Computed values

Task: estimate the PBEsol result for CaScCu₂Pb₂ [P3̄m1] ((0001) plane strained biaxially by +1.5%, remaining dimensions unchanged) (remark: doubtful).
Answer: E_strained − E_unstrained 4.795 meV per atom